Computed values

LaTcAsO (space group P4/nmm); r2SCAN; net magnetic moment 0.2 μB/atom
CaTl3 (space group Pm-3m); r2SCAN; net magnetic moment 0.0 μB/atom
K4CaEuTe4 (space group I222); PBE; net magnetic moment 0.7 μB/atom
K2AlIO6 (space group Fm-3m); PBE; net magnetic moment 0.0 μB/atom
Pt2SBr2 (space group I-4m2); HSE06+D3; net magnetic moment 0.2 μB/atom
CsZnSbTe (space group P4/nmm); PBE; net magnetic moment 0.0 μB/atom
Co2Ni5Si (space group I4/mmm); r2SCAN (remark: the magnetic order is undecided); net magnetic moment 0.7 μB/atom
LiZrPtZn (space group F-43m); r2SCAN; net magnetic moment 0.2 μB/atom
LaAc2O4Br (space group P4/mmm); r2SCAN+rVV10; net magnetic moment 0.0 μB/atom
Lu3Ta2O9(OH) (space group Cc); r2SCANh; net magnetic moment 0.0 μB/atom
Sc4B3C4 (space group Cmmm); r2SCAN; net magnetic moment 0.0 μB/atom
Rb2TlScI6 (space group Fm-3m); HSEsol; net magnetic moment 0.0 μB/atom
LaCo5H3 (space group Amm2); r2SCAN; net magnetic moment 0.9 μB/atom
CuMnF4 (space group P21/c); r2SCAN; net magnetic moment 0.7 μB/atom
Hf3Re2Si3C (space group P63/mcm); r2SCAN; net magnetic moment 0.0 μB/atom
Sr2FeInO5 (space group Pnma); r2SCAN+U; net magnetic moment 0.0 μB/atom